Computed values

| Compound | Symmetry | Theory | Remark | Enthalpy of formation [eV per atom] |
|---|---|---|---|---|
| Pb5SnSi2 | Cm | DFT-PBE | - | 0.31 |
| HfSi2O6 | C222 | DFT-r2SCAN | doubtful: it includes the strain energy of another functional's geometry | -3.21 |
| PbMgCa2Ge2 | I-4 | r²SCAN+SOC | doubtful: it includes the strain energy of another functional's geometry | -0.34 |
| LiB (lithium monoboride) | P63/mmc | optB88-vdW | - | -0.25 |
| ordered FeGe0.25Si0.75 | R3 | SCAN | doubtful: it includes the strain energy of another functional's geometry | -0.28 |
| ordered Sn0.25Ge1.75C | Cm | PET-MAD-S 1.6 (machine-learned potential) | - | 0.64 |
| MnNbN | I-4m2 | DFT-PBEsol | doubtful: it includes the strain energy of another functional's geometry | -0.65 |
| ordered SnS1.5Se0.5 | P3m1 | PBE+D3(BJ) | - | -0.50 |
| Pt2SnTiS8 | C2/m | PW91 | doubtful: it includes the strain energy of another functional's geometry | -0.57 |
| V2Ag4GaSi | R-3m | DFT-PBE | - | 0.33 |
| Mn6RuPtC2 | P4/mmm | MACE-MPA-0 (machine-learned potential) | - | -0.13 |
| Pb4CGe3 | Amm2 | DFT-PBEsol | - | 0.66 |